First-principles data

crystal	space group	system	functional	remark	E$_{surf}$ [J/m2]
Rh3GeBi2	Cmc21	(100) surface, 17.4 Å film	r²SCAN+SOC	doubtful: it includes the strain energy of another functional's geometry	0.71
Ta-In compound Ta$_{4}$In	#87	(001) surface, 6.9 Å film	DFT (PBEsol)	-	2.52
HfVAu4	P4/mmm	(110) surface, 9.8 Å film	PET-OMat-S (machine-learned potential)	-	1.14
MgV$_{2}$Se$_{4}$ (magnesium vanadium selenide)	#12	(010) surface, 5.1 Å film	rMS-RPBEl	doubtful: it includes the strain energy of another functional's geometry	0.23
Ti-Ir-Al compound TiIrAl$_{2}$	#119	(100) surface, 7.8 Å film	vdW-DF-cx	doubtful: it includes the strain energy of another functional's geometry	2.22
Zr$_{2}$W$_{2}$C$_{3}$ (zirconium tungsten carbide)	#166	(11$\bar{2}$0) surface, 4.7 Å film	HSE12s	doubtful: it includes the strain energy of another functional's geometry	3.33
Ti-Ni-Cu compound TiNi$_{4}$Cu$_{3}$	#139	(100) surface, 3.6 Å film	PET-OMat-S (machine-learned potential)	-	2.00
Hf-Pd-Cu compound HfPd$_{2}$Cu	#139	(100) surface, 7.9 Å film	HSE06 hybrid DFT	doubtful: it includes the strain energy of another functional's geometry	2.00
RuOsTe$_{4}$ (ruthenium osmium telluride)	#10	(110) surface, 9.6 Å film	SG4	doubtful: it includes the strain energy of another functional's geometry	0.94
ordered Mg$_{0.4}$Zn$_{0.6}$S$_{0.6}$Te$_{0.4}$	#160	(11$\bar{2}$0) surface, 6.1 Å film	DFT (PBEsol)	-	0.42
Mg-Zr-In compound MgZr$_{2}$In	#139	(100) surface, 4.4 Å film	DFT (PBEsol)	-	1.49
Ra2PdO3	Immm	(001) surface, 20.2 Å film	HSE06 hybrid DFT	-	0.35
NbMoAl6	C2/m	(010) surface, 3.9 Å film	r2SCAN meta-GGA	-	2.06
Mg-Pd-Cu compound Mg$_{6}$Pd$_{2}$Cu	#164	(11$\bar{2}$0) surface, 4.6 Å film	DFT (PBEsol)	-	0.84
MgIn$_{2}$Po$_{4}$	#121	(101) surface, 11.4 Å film	PET-MAD-S 1.6 (machine-learned potential)	-	0.33
RbMgSb (rubidium magnesium antimonide)	#129	(100) surface, 17.0 Å film	DFT-LDA	-	0.51